At the r²SCAN level, TaNi15Zn4 [P4/mmm] shows a nearest-neighbour bond length d(Ni–Zn) of 2.48 Å, a closest Ni–Ni contact distance of 2.49 Å and a nearest-neighbour bond length d(Ta–Ni) of 2.52 Å.
According to r²SCAN, LiAg2InCl6 [R3] has a theoretical band gap of 2.64 eV.
At the GW (G₀W₀@r²SCAN) level, Ca₅Nb₄O₁₅ [P3̄m1, trigonal] shows a theoretical smallest valence-to-conduction band separation at the same k-point of 4.56 eV, a quasiparticle residue at the top of the valence band of 0.75, a quasiparticle renormalization factor Z at the CBM of 0.79, a theoretical electronic band gap Eg with SOC included of 4.45 eV and a theoretical spin-orbit-corrected direct band-gap energy of 4.51 eV.
According to HSE06, Pd₂SnO₆ [C2/m, monoclinic] has a theoretical band gap of 2.85 eV.
According to r²SCAN+U+rVV10, CdCl2-type nickel chloride [R3̄m, rhombohedral] has a site-averaged Ni spin moment (incl. induced contributions) of 2 μ_B.
At the r²SCAN level, Na2SrOsO5 [Immm] shows an average volume per atom of 13.2 Å3/atom.
At the r²SCAN level, MgCu₆Al₈ [R3̄, rhombohedral] shows an unscreened free-carrier plasma energy ħω_p of 5.24 eV, a ħω of the lowest plasmon of 15.86 eV, a solar absorptance of an opaque sample of 39 %, a light transmittance τv of a 10 nm layer of 14 %, a width of the energy range where the principal components of Re ε differ in sign of 0.00 eV and a ⟨ε2^inter⟩ (800–2500 nm) of 23.
According to r²SCAN, Ti₃Fe₈In [R3m, rhombohedral] has a total magnetic moment per atom of 1.23 Bohr magnetons per atom.
At the r²SCAN+rVV10 level, Sr₂MnSnSe₅ [Cmc2₁, orthorhombic] shows an average volume per atom of 26.6 Å3/atom.
According to r²SCAN, MnNi2PdN [P4/mmm] has a bulk modulus B0 of 197 GPa.
At the r²SCAN+U level, Ni₅P₆TeO₂₄ [R3, rhombohedral] shows an average Ni Bader charge of 1.51 e, an average P Bader charge of 3.88 e, an average Te Bader charge of 3.57 e and an average O Bader charge of -1.43 e.
According to r²SCAN+U, LiTiP2O7 [P21] has a magnetic moment on the titanium atom of 0.71 μ_B.